Compound & Space group & Case & Functional & Remark & Highest zone-center phonon [cm⁻¹] \\
\hline
CsCl-type ThBi & - & - & PET-OMat-S (machine-learned potential) & without LO-TO splitting & 95 \\
ZrPtSe4 & P2/c & -0.5% biaxial strain in the (100) plane & PBE+D3(BJ) & without LO-TO splitting & 260 \\